r2SCAN+rVV10 gives a single silver atom on the (100) face of tungsten (remark: the slab's magnetism may be an artefact) a minimum adatom–W distance in the ground-state adsorption geometry of 2.85 Å, a vertical adatom height in the most favourable adsorption site, referenced to the clean surface's outermost atom of 1.80 Å, a net Bader charge at the lowest-energy adsorption site of -0.36 e and an abs(μ_spin) on the adatom (Hirshfeld, lowest site) of 0.00 μ_B.
r2SCAN+rVV10 predicts that a single N adatom on unpassivated W-terminated WC(0001) has a d_min(adatom–W) at the saddle point of the lowest-energy hopping path of 1.89 Å, a transition-state height above the clean surface's topmost atom, for the lowest-barrier hop of 1.23 Å, a QTAIM (Bader) charge at the saddle point of the lowest-barrier hop of -1.37 e and an unsigned Hirshfeld spin moment of the adatom in the transition state for the easiest hop of 0.00 μ_B.